Computed values

When a surface Hf atom (bonded to 3 O and 3 F, and to Cl of the adsorbate; 2.7 Å below the adsorbate-free surface's top heavy atom) beside intact adsorbed TaCl5 on amorphous HfO2 with 6.7 F per nm² (coverage 0.84 per nm²) is calculated with HSE06 ΔSCF on r²SCAN+rVV10 geometries (remark: its lab check passed, but had no case like this; one small patch, and a learned potential made the glass; the surface is metastable, as it has a lower form; less sure for a transition metal in a compound), the XPS chemical shift of Hf 4f7/2 from the substrate component is 0.77 eV.